Simulation summary

orthorhombic vanadium monoxide [Pmmn], element: V by PBEsol+U+V (U and V by linear response) -> energy gap at the PBEsol+U+V level 3.39 eV